[r2SCAN] N at the Σ17 (530)[001] symmetric tilt grain boundary in bcc W, one solute atom per 0.88 nm² (remark: this method missed its lab check): minimum segregation energy over all sites, relative to an interstitial site in bulk W (negative if bound) = -2.59 eV